r²SCAN gives orthorhombic Y₂Pt₂Co [Immm, #71] (at p = 15 GPa) a density of states N(E) averaged over approximately E_F ± 0.2 eV of 0.742 states/eV per atom.

MACE-MPA-0 (machine-learned potential) predicts that tetragonal Cu₃VO₄ [I-42m, #121] has a V/N of 12 A^3/atom.

GGA-PBEsol predicts that orthorhombic RuRhCo₆ [Pmm2, #25] ((001) plane strained biaxially by -1%) has a magnetic moment per atom of 1.1 Bohr magnetons per atom.

MS0 predicts that Y2Ga2Ge2N [I4/mmm] (on the lattice of Y2Sc2Ge2N) has a density of states N(E) averaged over approximately E_F ± 0.2 eV of 0.332 states/eV per atom.